First-principles data

formula  case  theory  remark  result
α-cristobalite SiO2(101) with 4.9 single silanols per nm²  etch step (*O)3Si(CH3) + H2O(g) → (*O)3Si(OH) + CH4(g) (H2O replacing CH3), 1.63 nm² cell  transition-state theory on HSE06-D3(BJ)//r²SCAN+rVV10 with a CCSD(T) cluster correction  r2SCAN+rVV10 missed its lab check on barriers  log10 of the reaction rate per free site in s⁻¹ from the gas phase at 1 Torr and 250 °C -16.3; log10 of the reaction rate per free site in s⁻¹ from the gas phase at 1 Torr and 600 °C -8.9; log₁₀ of the surface reaction rate constant k (s⁻¹) from the adsorbed state at 25 °C -29.9; log₁₀ of the surface reaction rate constant k (s⁻¹) from the adsorbed state at 250 °C -11.9; log₁₀ of the surface reaction rate constant k (s⁻¹) from the adsorbed state at 600 °C -2.3
O2 adsorbed on Si-terminated ZrSi2(021) (axes c < a < b)  -  RPBE//rev-vdW-DF2  the same calculation in rev-vdW-DF2 missed its lab check on binding energies; some starts fell apart, so it may be short-lived  adsorption free energy in the harmonic approximation at 200 °C and 10 Pa -1.01 eV; adsorption free energy in the harmonic approximation at 300 °C and 10 Pa -0.77 eV; adsorption free energy in the harmonic approximation at 400 °C and 10 Pa -0.53 eV
amorphous HfO2 with 6.7 OH per nm²  reaction O-[C3H9Si]* + Hf(NMe2)4 → O-Hf(NMe2)3* + [C3H9Si]NMe2 (Hf(NMe2)4 = tetrakis(dimethylamido)hafnium) at a full inhibitor layer of (dimethylamino)trimethylsilane (bound by SiMe3(NMe2) + H* → SiC3H9* + C2H7N; 2.5 per nm²), 1.19 nm² cell, gas at 10 Pa  transition-state theory on ωB97M-V//r²SCAN+rVV10  not checked against measurements; an unconfirmed saddle; one patch of a glass that a learned potential made; other bonds change too; with estimated vibrations  log10 k_fwd (k_fwd in s⁻¹, adsorbed reactant) at 250 °C -6.8
the gas-phase reaction AlH2(acac) → AlH(acac) + H  acac: acetylacetonate  rev-vdW-DF2//PBE0-D3(BJ)  not checked against measurements  heat of reaction, ΔH, at 298 K 342.9 kJ/mol